Compound	Space group	Method	Remark	Calculated band gap [eV]
LuPrO3	Pnma	HSE06	4f levels left out	6.2